Simulation summary

m-phase Hf0.25Zr0.75O2 (P21/c), uncompensated V_O site fraction 1.56%, fully relaxed, single Zr24Hf8O63 SQS
functional: r²SCAN+rVV10
lattice parameter β of the monoclinic cell: 99.1 deg
volume per cation: 34.75 Å³

m-ZrO2 (space group P21/c) with substitutional Al at 3.12% and Y at 3.12% of cation sites plus charge-compensating vacancies at 1.56% of O sites, fully relaxed, single Zr30AlYO63 SQS
functional: r²SCAN+rVV10
lattice parameter β of the monoclinic cell: 99.3 deg
volume per cation: 34.96 Å³

m-Hf0.5Zr0.5O2 (space group P21/c) with substitutional La at 12.5% and Ti at 6.25% of cation sites plus charge-compensating vacancies at 3.12% of O sites, fully relaxed, single Hf13Zr13La4Ti2O62 SQS
functional: r²SCAN+rVV10
lattice parameter β of the monoclinic cell: 98.2 deg
volume per cation: 35.58 Å³

monoclinic (P21/c) Hf0.5Zr0.5O2 with Ba on 9.38% of the cation sites and compensating vacancies on 4.69% of the O sites, stress-free, one quasi-random Zr15Hf14Ba3O61 cell
functional: r²SCAN+rVV10
lattice parameter β of the monoclinic cell: 98.2 deg
volume per cation: 35.69 Å³

P21/c ZrO2 with 6.25% of the cations replaced by Gd, charge-balanced by O vacancies at 1.56% site concentration, fully relaxed, single Zr30Gd2O63 SQS
functional: r²SCAN+rVV10
lattice parameter β of the monoclinic cell: 99.1 deg
volume per cation: 35.63 Å³

P21/c ZrO2 with 12.5% of the cations replaced by Y, charge-balanced by O vacancies at 3.12% site concentration, fully relaxed, single Zr28Y4O62 SQS
functional: r²SCAN+rVV10
lattice parameter β of the monoclinic cell: 98.9 deg
volume per cation: 35.70 Å³

P21/c ZrO2 with 6.25% of the cations replaced by La, charge-balanced by O vacancies at 1.56% site concentration, +2% biaxial strain relative to the polar phase's (001) plane, lowest-energy orientation for this phase, one Zr30La2O63 SQS cell
functional: r²SCAN+rVV10
lattice parameter β of the monoclinic cell: 99.0 deg
volume per cation: 35.89 Å³
(σ_xx + σ_yy)/2 with z along the plane normal, tensile positive: -0.1 GPa

monoclinic (P21/c) Hf0.5Zr0.5O2 with Sc on 6.25% of the cation sites, compensating vacancies on 1.56% of the O sites and uncompensated vacancies on 1.56% of the O sites, stress-free, one quasi-random Hf15Zr15Sc2O62 cell
functional: r²SCAN+rVV10
lattice parameter β of the monoclinic cell: 99.3 deg
volume per cation: 34.59 Å³

monoclinic (P21/c) ZrO2 with Ga on 3.12% of the cation sites, Sc on 3.12% of the cation sites and compensating vacancies on 1.56% of the O sites, stress-free, one quasi-random Zr30GaScO63 cell
functional: r²SCAN+rVV10
lattice parameter β of the monoclinic cell: 99.4 deg
volume per cation: 34.87 Å³

P21/c HfO2 with 6.25% of the cations replaced by Lu, charge-balanced by O vacancies at 1.56% site concentration, fully relaxed, single Hf30Lu2O63 SQS
functional: r²SCAN+rVV10
lattice parameter β of the monoclinic cell: 99.3 deg
volume per cation: 34.50 Å³

Sc/Ta co-substituted HfO2 (monoclinic, P21/c) with cation fractions of 12.5% and 12.5%, respectively, fully relaxed, single Hf24Sc4Ta4O64 SQS
functional: r²SCAN+rVV10
lattice parameter β of the monoclinic cell: 99.3 deg
volume per cation: 33.80 Å³

monoclinic (P21/c) Hf0.5Zr0.5O2 with Ce on 6.25% of the cation sites, clamped to the polar phase's (001) plane at -3% biaxial strain, in its own lowest orientation, one quasi-random Hf15Zr15Ce2O64 cell
functional: r²SCAN+rVV10
lattice parameter β of the monoclinic cell: 97.4 deg
volume per cation: 33.76 Å³
(σ_xx + σ_yy)/2 with z along the plane normal, tensile positive: -14.3 GPa

Y/Ta co-substituted ZrO2 (monoclinic, P21/c) with cation fractions of 3.12% and 3.12%, respectively, fully relaxed, single Zr30YTaO64 SQS
functional: r²SCAN+rVV10
lattice parameter β of the monoclinic cell: 99.1 deg
volume per cation: 35.06 Å³

Zr-doped monoclinic (P21/c) HfO2 with 50% of the cation sites substituted, the dopants filling adjacent cation planes in turn, normal to the polar phase's c axis, unstrained Hf16Zr16O64 supercell
functional: r²SCAN+rVV10
lattice parameter β of the monoclinic cell: 99.2 deg
volume per cation: 34.63 Å³

Ce-doped m-Hf0.5Zr0.5O2 (P21/c), 12.5 cat% Ce, 0% biaxial strain relative to the polar phase's (001) plane, lowest-energy orientation for this phase, one Hf14Zr14Ce4O64 SQS cell
functional: r²SCAN+rVV10
lattice parameter β of the monoclinic cell: 98.3 deg
volume per cation: 35.36 Å³
(σ_xx + σ_yy)/2 with z along the plane normal, tensile positive: -1.1 GPa

Ce-doped m-ZrO2 (P21/c), 6.25 cat% Ce, -1% biaxial strain relative to the polar phase's (001) plane, lowest-energy orientation for this phase, one Zr30Ce2O64 SQS cell
functional: r²SCAN+rVV10
lattice parameter β of the monoclinic cell: 98.0 deg
volume per cation: 34.86 Å³
(σ_xx + σ_yy)/2 with z along the plane normal, tensile positive: -5.1 GPa

Y/P co-substituted Hf0.5Zr0.5O2 (monoclinic, P21/c) with cation fractions of 9.38% and 9.38%, respectively, fully relaxed, single Hf13Zr13Y3P3O64 SQS
functional: r²SCAN+rVV10
remark: a more distorted form of the stress-free monoclinic phase is lower
lattice parameter β of the monoclinic cell: 99.1 deg
volume per cation: 35.02 Å³

P21/c ZrO2 with 6.25% of the cations replaced by Y, charge-balanced by O vacancies at 1.56% site concentration, fully relaxed, single Zr30Y2O63 SQS
functional: r²SCAN+rVV10
lattice parameter β of the monoclinic cell: 99.2 deg
volume per cation: 35.53 Å³

P21/c ZrO2 with 3.12% of the cations replaced by Ni, charge-balanced by O vacancies at 1.56% site concentration, fully relaxed, single Zr31NiO63 SQS
functional: r²SCAN+rVV10
lattice parameter β of the monoclinic cell: 99.2 deg
volume per cation: 35.05 Å³
net spin magnetization per simulation cell (FM initial moments): 2 Bohr magnetons

monoclinic (P21/c) HfO2 with Sr on 9.38% of the cation sites and compensating vacancies on 4.69% of the O sites, stress-free, one quasi-random Hf29Sr3O61 cell
functional: r²SCAN+rVV10
lattice parameter β of the monoclinic cell: 98.5 deg
volume per cation: 35.19 Å³

ZrO2:V,N (P21/c monoclinic) with 12.5% cation-site V and 6.25% anion-site N, fully relaxed, single Zr28V4O60N4 SQS
functional: r²SCAN+rVV10
lattice parameter β of the monoclinic cell: 98.1 deg
volume per cation: 34.90 Å³

Si/Ce co-substituted HfO2 (monoclinic, P21/c) with cation fractions of 6.25% and 6.25%, respectively, fully relaxed, single Hf28Si2Ce2O64 SQS
functional: r²SCAN+rVV10
lattice parameter β of the monoclinic cell: 98.3 deg
volume per cation: 34.70 Å³

monoclinic (P21/c) Hf0.5Zr0.5O2 with Sc on 12.5% of the cation sites and compensating vacancies on 3.12% of the O sites, clamped to the polar phase's (001) plane at 0% biaxial strain, in its own lowest orientation, one quasi-random Hf14Zr14Sc4O62 cell
functional: r²SCAN+rVV10
lattice parameter β of the monoclinic cell: 98.7 deg
volume per cation: 34.33 Å³
(σ_xx + σ_yy)/2 with z along the plane normal, tensile positive: -1.7 GPa

m-ZrO2 (space group P21/c) with substitutional Al at 3.12% and Ga at 3.12% of cation sites plus charge-compensating vacancies at 1.56% of O sites, fully relaxed, single Zr30AlGaO63 SQS
functional: r²SCAN+rVV10
lattice parameter β of the monoclinic cell: 99.2 deg
volume per cation: 34.87 Å³

P21/c HfO2 with 6.25% of the cations replaced by Mg, charge-balanced by O vacancies at 3.12% site concentration, fully relaxed, single Hf30Mg2O62 SQS
functional: r²SCAN+rVV10
lattice parameter β of the monoclinic cell: 99.3 deg
volume per cation: 34.16 Å³

P21/c ZrO2 with 3.12% of the cations replaced by Sr, charge-balanced by O vacancies at 1.56% site concentration, -1% biaxial strain relative to the polar phase's (001) plane, lowest-energy orientation for this phase, one Zr31SrO63 SQS cell
functional: r²SCAN+rVV10
lattice parameter β of the monoclinic cell: 98.0 deg
volume per cation: 34.60 Å³
(σ_xx + σ_yy)/2 with z along the plane normal, tensile positive: -5.0 GPa

m-Hf0.5Zr0.5O2 (space group P21/c) with substitutional Y at 12.5% and Ge at 6.25% of cation sites plus charge-compensating vacancies at 3.12% of O sites, fully relaxed, single Hf13Zr13Y4Ge2O62 SQS
functional: r²SCAN+rVV10
lattice parameter β of the monoclinic cell: 99.0 deg
volume per cation: 34.95 Å³

monoclinic HfO2 (P21/c), pinned to the (001) surface mesh of the polar phase at 0% biaxial strain, own lowest-energy film orientation
functional: r²SCAN+rVV10
lattice parameter β of the monoclinic cell: 98.7 deg
volume per cation: 34.01 Å³
(σ_xx + σ_yy)/2 with z along the plane normal, tensile positive: -0.7 GPa

Sn-doped m-Hf0.5Zr0.5O2 (space group P21/c), 6.25 cat.% Sn, with uncompensated O vacancies at 1.56% of O sites, fully relaxed, single Hf15Zr15Sn2O63 SQS
functional: r²SCAN+rVV10
lattice parameter β of the monoclinic cell: 98.7 deg
volume per cation: 34.60 Å³

Te-doped m-ZrO2 (P21/c), 3.12 cat% Te, fully relaxed, single Zr31TeO64 SQS
functional: r²SCAN+rVV10
lattice parameter β of the monoclinic cell: 99.1 deg
volume per cation: 35.26 Å³

monoclinic (P21/c) ZrO2 with Ca on 3.12% of the cation sites, compensating vacancies on 1.56% of the O sites and uncompensated vacancies on 1.56% of the O sites, stress-free, one quasi-random Zr31CaO62 cell
functional: r²SCAN+rVV10
lattice parameter β of the monoclinic cell: 99.1 deg
volume per cation: 35.15 Å³

m-phase Hf0.5Zr0.5O2 (P21/c), uncompensated V_O site fraction 3.12%, fully relaxed, single Hf16Zr16O62 SQS
functional: r²SCAN+rVV10
lattice parameter β of the monoclinic cell: 99.0 deg
volume per cation: 34.47 Å³